Computed values

formula & space group & system & theory & result \\
\hline
CaAg2GeS4 & I-42m & - & PET-MAD-S 1.6 (machine-learned potential) & lowest Γ-point phonon frequency excluding acoustic modes (imaginary reported as negative) -38.55 1/cm \\
YTiAu6 & P1 & P1 order with 67% unlike pairs & PBEsol & formation energy per atom -0.5 eV atom⁻¹ \\